Simulation summary

At the DFT-r2SCAN level, Au1 Mg5 Zn4 in P4/mmm shows a unscreened plasma energy of free electrons of 7.97 eV, a least unscreened plasma energy over polarisations of 7.53 eV, a lowest plasmon of 11.22 eV, a plasmonic quality −ε1/ε2 at 633 nm of 3.0, a sunlight absorbed by an opaque piece of 13 % and a daylight through a 10 nm film of 24 %.

According to DFT-r2SCAN, HfZrCN in R3m has a unscreened plasma energy of free electrons of 6.68 eV, a least unscreened plasma energy over polarisations of 6.45 eV, a lowest plasmon of 17.00 eV, a plasmonic quality −ε1/ε2 at 633 nm of 0.67, a sunlight absorbed by an opaque piece of 40 % and a daylight through a 10 nm film of 70 %.

At the DFT-r2SCAN level, Cu1 Ni8 Zr3 in R3m shows a unscreened plasma energy of free electrons of 2.30 eV, a least unscreened plasma energy over polarisations of 1.78 eV, a lowest plasmon of 10.37 eV, a plasmonic quality −ε1/ε2 at 633 nm of 0.29, a sunlight absorbed by an opaque piece of 36 % and a daylight through a 10 nm film of 20 %.

According to DFT-r2SCAN, CaLaPdGa in F-43m has a unscreened plasma energy of free electrons of 4.30 eV, a lowest plasmon of 11.00 eV, a sunlight absorbed by an opaque piece of 44 %, a daylight through a 10 nm film of 27 % and a mean interband ε2 from 800 to 2500 nm of 17.

According to DFT-r2SCAN, Ni2 Sb2 Tb1 in P4/nmm has a unscreened plasma energy of free electrons of 3.95 eV, a least unscreened plasma energy over polarisations of 3.54 eV, a lowest plasmon of 15.77 eV, a sunlight absorbed by an opaque piece of 44 %, a daylight through a 10 nm film of 26 % and a width of hyperbolic range of 0.00 eV.

According to DFT-r2SCAN, As3 La1 Rh4 in P4/mmm has a unscreened plasma energy of free electrons of 3.35 eV, a least unscreened plasma energy over polarisations of 3.09 eV, a lowest plasmon of 10.22 eV, a plasmonic quality −ε1/ε2 at 633 nm of 0.24, a sunlight absorbed by an opaque piece of 43 % and a daylight through a 10 nm film of 28 %.

According to DFT-r2SCAN, Ge1 Ni1 Se1 in P21/c has a unscreened plasma energy of free electrons of 1.56 eV, a least unscreened plasma energy over polarisations of 1.47 eV, a lowest plasmon of 19.74 eV, a sunlight absorbed by an opaque piece of 47 %, a daylight through a 10 nm film of 15 % and a width of hyperbolic range of 0.00 eV.

At the DFT-r2SCAN level, MnCo2 in I4/mmm shows a unscreened plasma energy of free electrons of 5.39 eV, a least unscreened plasma energy over polarisations of 5.21 eV, a lowest plasmon of 15.76 eV, a plasmonic quality −ε1/ε2 at 633 nm of 0.12, a sunlight absorbed by an opaque piece of 40 % and a daylight through a 10 nm film of 24 %.

According to DFT-r2SCAN, Co3 W1 in P-6m2 has a unscreened plasma energy of free electrons of 4.88 eV, a least unscreened plasma energy over polarisations of 1.87 eV, a lowest plasmon of 15.08 eV, a plasmonic quality −ε1/ε2 at 633 nm of 0.39, a sunlight absorbed by an opaque piece of 31 % and a daylight through a 10 nm film of 12 %.

According to DFT-r2SCAN, Ag3 Ba2 Sn1 Zn4 in P-4m2 has a unscreened plasma energy of free electrons of 3.55 eV, a least unscreened plasma energy over polarisations of 2.52 eV, a lowest plasmon of 9.61 eV, a plasmonic quality −ε1/ε2 at 633 nm of 0.65, a sunlight absorbed by an opaque piece of 33 % and a daylight through a 10 nm film of 26 %.

At the r2SCAN+rVV10 level, Pd1 Rh2 Te6 in P-31m shows a unscreened plasma energy of free electrons of 4.78 eV, a least unscreened plasma energy over polarisations of 4.02 eV, a lowest plasmon of 18.81 eV, a plasmonic quality −ε1/ε2 at 633 nm of 0.16, a sunlight absorbed by an opaque piece of 39 % and a daylight through a 10 nm film of 21 %.

At the DFT-r2SCAN level, Al2 Ir1 Mg1 in Cmcm shows a unscreened plasma energy of free electrons of 5.58 eV, a least unscreened plasma energy over polarisations of 2.75 eV, a lowest plasmon of 17.57 eV, a plasmonic quality −ε1/ε2 at 633 nm of 0.62, a sunlight absorbed by an opaque piece of 35 % and a daylight through a 10 nm film of 34 %.

At the DFT-r2SCAN level, S1 Se2 Zr2 in Immm shows a unscreened plasma energy of free electrons of 4.55 eV, a least unscreened plasma energy over polarisations of 3.42 eV, a lowest plasmon of 1.92 eV, a width of clear window above plasmon of 0.00 eV, a sunlight absorbed by an opaque piece of 53 % and a daylight through a 10 nm film of 53 %.

According to DFT-r2SCAN, Nb1 Ta1 Ti1 W1 in F-43m has a unscreened plasma energy of free electrons of 5.44 eV, a lowest plasmon of 14.44 eV, a plasmonic quality −ε1/ε2 at 633 nm of 0.00, a sunlight absorbed by an opaque piece of 35 %, a daylight through a 10 nm film of 28 % and a mean interband ε2 from 800 to 2500 nm of 38.

According to DFT-r2SCAN, YMgRh4 in F-43m has a unscreened plasma energy of free electrons of 4.55 eV, a lowest plasmon of 9.57 eV, a plasmonic quality −ε1/ε2 at 633 nm of 0.50, a sunlight absorbed by an opaque piece of 30 %, a daylight through a 10 nm film of 20 % and a mean interband ε2 from 800 to 2500 nm of 61.

According to DFT-r2SCAN, Cu3 Pd3 Ti2 in R32 has a unscreened plasma energy of free electrons of 3.55 eV, a least unscreened plasma energy over polarisations of 3.37 eV, a lowest plasmon of 10.50 eV, a sunlight absorbed by an opaque piece of 47 %, a daylight through a 10 nm film of 24 % and a width of hyperbolic range of 0.00 eV.

At the DFT-r2SCAN level, Ga4 La3 Mg7 in C2/m shows a unscreened plasma energy of free electrons of 2.50 eV, a least unscreened plasma energy over polarisations of 2.07 eV, a lowest plasmon of 12.12 eV, a plasmonic quality −ε1/ε2 at 633 nm of 0.19, a sunlight absorbed by an opaque piece of 39 % and a daylight through a 10 nm film of 23 %.

According to DFT-r2SCAN, Co1 Sc3 Sn1 in P63/mmc has a unscreened plasma energy of free electrons of 2.32 eV, a least unscreened plasma energy over polarisations of 1.84 eV, a lowest plasmon of 13.23 eV, a sunlight absorbed by an opaque piece of 46 %, a daylight through a 10 nm film of 20 % and a width of hyperbolic range of 0.00 eV.

According to DFT-r2SCAN, Heusler CeAu2In has a unscreened plasma energy of free electrons of 4.56 eV, a least unscreened plasma energy over polarisations of 4.50 eV, a lowest plasmon of 12.25 eV, a plasmonic quality −ε1/ε2 at 633 nm of 0.76, a sunlight absorbed by an opaque piece of 34 % and a daylight through a 10 nm film of 36 %.

According to DFT-r2SCAN, Pd4 Si2 Sr3 in C2/m has a unscreened plasma energy of free electrons of 3.20 eV, a least unscreened plasma energy over polarisations of 1.68 eV, a lowest plasmon of 11.03 eV, a plasmonic quality −ε1/ε2 at 633 nm of 0.17, a sunlight absorbed by an opaque piece of 46 % and a daylight through a 10 nm film of 41 %.

At the DFT-r2SCAN level, Cu1 Ge1 Ni3 in Cmcm shows a unscreened plasma energy of free electrons of 5.04 eV, a least unscreened plasma energy over polarisations of 4.51 eV, a lowest plasmon of 17.42 eV, a plasmonic quality −ε1/ε2 at 633 nm of 0.34, a sunlight absorbed by an opaque piece of 37 % and a daylight through a 10 nm film of 29 %.

According to DFT-r2SCAN, Cu1 Ga2 La1 Pt2 in Cmmm has a unscreened plasma energy of free electrons of 5.20 eV, a least unscreened plasma energy over polarisations of 3.84 eV, a lowest plasmon of 13.92 eV, a plasmonic quality −ε1/ε2 at 633 nm of 0.39, a sunlight absorbed by an opaque piece of 38 % and a daylight through a 10 nm film of 38 %.

According to DFT-r2SCAN, Ag3 Ca2 Zn4 in Fmmm has a unscreened plasma energy of free electrons of 5.35 eV, a least unscreened plasma energy over polarisations of 5.13 eV, a lowest plasmon of 10.04 eV, a plasmonic quality −ε1/ε2 at 633 nm of 1.8, a sunlight absorbed by an opaque piece of 19 % and a daylight through a 10 nm film of 33 %.

At the DFT-r2SCAN level, Al1 Pt2 Sr1 Ti1 in I-4m2 shows a unscreened plasma energy of free electrons of 3.02 eV, a least unscreened plasma energy over polarisations of 2.19 eV, a lowest plasmon of 10.83 eV, a sunlight absorbed by an opaque piece of 48 %, a daylight through a 10 nm film of 25 % and a width of hyperbolic range of 0.00 eV.